Calculated properties

r²SCAN+D3(BJ) gives ordered Cd0.25Zn0.75S in P-43m a bulk modulus of 76 GPa.
PBE+D3(BJ) predicts that high quartz (silicon dioxide) has a computed band gap of 5.61 eV. Experiment gives SiO2 (quartz, P3121) a band gap of 9.0 eV (approximate).
PBE+D3 predicts that orthorhombic silicon(IV) sulfide has a mean electron effective mass of 0.94 m_e.
DFT-r2SCAN predicts that titanium aluminium carbide 312 (Ti3AlC2) in P6_3/mmc (-1% biaxial strain in the (0001) plane) has a strain normal to the (0001) plane of 0.446 %.